Crystal  Case  Functional  Remark  Ea from the adsorbed state [eV]  ΔE‡ relative to the separated reactants [eV]
a-SiO₂ with a surface OH coverage of 4.1 per nm²  reaction iPrOH → OiPr* + H* (by O-H scission, opening one of the surface's Si-O bonds; iPrOH = isopropanol), 1.45 nm² periodic slab model  rev-vdW-DF2//r2SCAN+rVV10  r2SCAN+rVV10 missed its lab check on barriers; a higher saddle may lie on the way; a lower path may exist; one patch of a glass that a learned potential made; the slab has a lower form  1.41  0.36